{"compound": "AsNa3S4", "space_group": "I-43m", "method": "derived from AFQMC on cohesion (with the RPA's size correction)", "correlation contribution to the cohesive energy [eV per atom]": 1.42}